First-principles data

surface decomposition of SiCl2I* to SiClI* + Cl* on the Si termination of tetragonal-phase MoSi2(112) by rev-vdW-DF2 (remark: the saddle has no imaginary mode on a rigid slab) → Cl-Si distance in the transition state (breaking bond) 2.56 Å, net Bader charge on the adsorbate in the transition state -0.62 e, zero-point correction to the forward barrier -0.02 eV